Computed values

DD-r²SCANH gives cadmium metastannate (R-3c) an onset of strong absorption (10 per μm) of 4.339 eV, a reflectance at 589 nm of 10.73 %, a refractive index at 589 nm of 1.974, an extinction coefficient at 589 nm of 0.000, a refractive index at 193 nm of 2.133 and an extinction coefficient at 193 nm of 0.391.
LDA gives Cr2B (I4/mcm) (at 4.5 GPa) a density of states within about 0.2 eV of the Fermi level of 0.841 states/eV per atom.
PET-OMat-S (machine-learned potential) predicts that Ga5FeNi4 (P4/mmm) has an elastic constant C44 of 82.40 GPa, a Poisson's ratio (Hill average) of 0.355, a longitudinal speed of sound in a polycrystal of 5.054 km/s, a transverse speed of sound in a polycrystal of 2.396 km/s and an elastic Debye temperature of 347.8 K.
PBEsol gives Mg6GeO8 (Fm-3m) (remark: without LO-TO splitting) a top optical phonon of 602 cm⁻¹.
r²SCAN+rVV10 gives Cd2Pb4O4BrCl3 (P1) (+1.5% (010) biaxial strain) a hole mass (harmonic mean over directions) of 1.460 m_e, an energy relative to the unstrained cell of 2.616 meV/atom and a mean in-plane stress, positive in tension of 1.289 GPa.
r2SCAN gives NiCo2Fe5 (I4/mmm) (biaxially strained by +2% in the (001) plane, cell otherwise fixed) a net moment of 2.4 μB per atom.
SCAN gives TiMgS3 (C2/c) (remark: doubtful) a mean electron mass of 2.05 electron masses.
B1WC gives gold(III) chloride (P2_1/c) (at 1 GPa) a calculated band gap of 2.3 eV.
HSE06 gives ZrHfN2O (I4mm) an elastic constant C33 of 292.7 GPa, an elastic constant C44 of 21.45 GPa, a Poisson's ratio (Hill average) of 0.374, a longitudinal speed of sound in a polycrystal of 6.183 km/s, a transverse speed of sound in a polycrystal of 2.771 km/s and an elastic Debye temperature of 359.5 K.
HSE06 predicts that americium oxychloride (P4/nmm) (uniaxial [110] strain of +0.75%) has a net moment of 2.0 μB per atom.
PBEsol gives Al2InNAs2 (P3m1) (constrained to the InGa2NAs2 lattice) a density of states within about 0.4 eV of the Fermi level of 0.145 states/eV per atom.
r2SCAN predicts that L12 niobium trialuminide has a volume of 16 Å³ per atom.